First-principles data

Task: estimate the DFT-PBEsol result for the (010) surface plane of orthorhombic MoTiP2 in Imm2 (8.2-Å-thick slab).
Answer: density of states within about 0.2 eV of the Fermi level 0.676 states/eV per atom

Task: estimate the DFT (r2SCAN) result for the (10-10) surface plane of hexagonal MoW2N3 in P-62m (17.2-Å-thick slab).
Answer: density of states within about 0.2 eV of the Fermi level 0.521 states/eV per atom